GeAsTe<sub>3</sub> (P2<sub>1</sub>/m) by r²SCAN+rVV10 -> ε″ (interband, 3 eV) 23, ε″ (interband, 5 eV) 7.2
La<sub>5</sub>Pb<sub>3</sub>As (P6<sub>3</sub>/mcm) by r²SCAN -> ε″ (interband, 3 eV) 12, ε″ (interband, 5 eV) 8.2
YRuRhGa<sub>2</sub> (I-4m2) by r²SCAN -> ε″ (interband, 3 eV) 9.5, ε″ (interband, 5 eV) 6.8
Mg<sub>3</sub>Pd<sub>4</sub>Sn (I4/mmm) by r²SCAN -> ε″ (interband, 3 eV) 8.4, ε″ (interband, 5 eV) 5.0
BaPd<sub>2</sub>BiSb (P2<sub>1</sub>/m) by r²SCAN+rVV10 -> ε″ (interband, 0.5 eV) 80, ε″ (interband, 0.75 eV) 42, ε″ (interband, 1 eV) 27, ε″ (interband, 1.25 eV) 20, ε″ (interband, 1.5 eV) 12, ε″ (interband, 2 eV) 6.8
SrTaNbIr2 (I-4m2) by r²SCAN -> ε″ (interband, 3 eV) 12, ε″ (interband, 5 eV) 14
HfTaCN (R3m) by r²SCAN -> ε″ (interband, 0.5 eV) 62, ε″ (interband, 0.75 eV) 20, ε″ (interband, 1 eV) 7.4, ε″ (interband, 1.25 eV) 4.7, ε″ (interband, 1.5 eV) 26, ε″ (interband, 2 eV) 9.6
ScTi<sub>4</sub>S<sub>8</sub> (R-3m) by r²SCAN -> ε″ (interband, 0.5 eV) 10, ε″ (interband, 0.75 eV) 3.2, ε″ (interband, 1 eV) 2.4, ε″ (interband, 1.25 eV) 4.4, ε″ (interband, 1.5 eV) 7.0, ε″ (interband, 2 eV) 12
Sr<sub>2</sub>AgZn<sub>5</sub> (Cmcm) by r²SCAN -> ε″ (interband, 3 eV) 5.1, ε″ (interband, 5 eV) 3.8
YMgPt<sub>4</sub> (F-43m) by r²SCAN -> ε″ (interband, 3 eV) 12, ε″ (interband, 5 eV) 7.4
BaMg<sub>10</sub>Zn<sub>2</sub> (Fmmm) by r²SCAN -> ε″ (interband, 3 eV) 5.5, ε″ (interband, 5 eV) 1.3
Y4NiAg (F-43m) by r²SCAN -> ε″ (interband, 3 eV) 9.7, ε″ (interband, 5 eV) 4.7